Computed values

formula, case, theory, remark, result
free-standing (010) slab of monoclinic (P21/c) Hf0.5Zr0.5O2 with 6 cation layers, "interleaved Hf and Zr planes, top and bottom surfaces each with 2 H2O adsorbed per 27 Å² cell", HSE06 on r2SCAN+rVV10 geometries, the same calculation in r2SCAN+rVV10 missed its lab check, "E_surf (mean of both faces, relative to the crystal and free H2O at 0 K) -0.1 J/m2; ΔE per adsorbed H2O with respect to the clean film (negative when adsorption is favored) -1.203 eV"
a free-standing (010) film of 6 cation layers cut from polar orthorhombic (Pca21) HfO2, "polar axis c, with 1 × (O replaced by 2 Cl) on each face per 26 Å² cell", r2SCAN+rVV10, not checked against measurements, "E_surf (mean of both faces, relative to the crystal and free HCl and H2O at 0 K) 1.3 J/m2; ΔE vs. bulk m-phase (P21/c) and free HCl and H2O at 0 K 406.6 meV per cation; relative energy of the parent bulk polymorph, referenced to bulk monoclinic P21/c 44.8 meV per cation; reaction energy ΔE_r of the pristine film with HCl, releasing H2O, per O replaced by 2 Cl (negative if favourable) -1.657 eV; magnitude of the vacuum-level step across the film 0.00 eV; shift in bulk-based ionization potential from the bare-slab value (averaged over both surfaces) 1.06 eV"